trigonal Pd7Pt2 in P-31m by r²SCAN -> interband ε2 (3 eV) 9.7, interband ε2 (5 eV) 4.6
monoclinic K2NbCl4F2 in C2/m by r²SCAN+rVV10 -> electron mass (along b) 6.8 m_e, electron mass (along a) 9.9 m_e